Simulation summary

Within ωB97X-D3(BJ), gaseous Ir(iPr-amd)(C2H4) (name: (N,N'-diisopropylacetamidinato)(ethylene)iridium) is found to have a θ(N–Ir–N) of 63 deg.